| crystal | symmetry | case | method | remark | result | observed |
|---|---|---|---|---|---|---|
| PbSi3C3Sn | P3m1 | - | PET-OMAD-S (machine-learned potential) | without LO-TO splitting | highest phonon wavenumber at q = 0 (without LO–TO splitting) 833 1/cm | - |
| TiCr2Ge6 | C222 | -3% (001) biaxial strain | PBE | - | longest Ge–neighbour distance in the first coordination sphere 2.707 Å; out-of-plane strain normal to (001) 1.365 % | - |
| Ge2SiC | R3m | at 9 GPa | PBE | - | volume per atom 15 Å³ per atom | - |
| PtPdIr2Si4 | Pm | - | optB86b-vdW | doubtful: it includes the strain energy of another functional's geometry | heat of formation -0.7 eV/atom | - |
| 2H-WSe2 | - | - | rVV10 | - | calculated minimum direct band gap 1.397 eV | smallest direct gap = 1.71 eV (2H, 77 K, A exciton transition energy, exciton binding not added) |
| In5N4As | Imm2 | - | PET-MAD-S 1.6 (machine-learned potential) | without LO-TO splitting | highest phonon wavenumber at q = 0 (without LO–TO splitting) 554 1/cm | - |
| rock salt HfC | Fm-3m | - | PBE | - | volume per atom 13 Å³ per atom | - |
| Sn5Ge2Si5 | P3m1 | - | LDA | - | heat of formation 0.2 eV/atom | - |
| HgBa2CuO4 | P4/mmm | - | r²SCAN | - | volume per atom 18 Å³ per atom | - |
| Cu2InGaO4 | C2/m | -1% strain applied along the [001] axis | r²SCAN | - | volume per atom 12 Å³ per atom | - |
| Sc10Ge3Si3 | P-62m | - | MACE-MPA-0 (machine-learned potential) | - | heat of formation -0.8 eV/atom | - |
| HfTi3Si3Ge | Pm | -1.6% (010) biaxial strain | PBEsol | - | volume per atom 15 Å³ per atom | - |
| Zn2SnGeO6 | C2/m | - | PET-MAD-S 1.6 (machine-learned potential) | - | volume per atom 11 Å³ per atom | - |
| CsPbCl2Br | P4/mmm | -2% uniaxial strain along [100] | SevenNet-l3i5 (machine-learned potential) | - | volume per atom 39 Å³ per atom | - |
| NbO2 | P42/mnm | same cell size and shape as RuO2 | PBEsol | - | N(E) within ~0.2 eV of EF 0.683 states/eV per atom | - |
| TiTaNbC3 | P-3m1 | under an applied pressure of 4 GPa | LDA | - | calculated band gap 0.0 eV | - |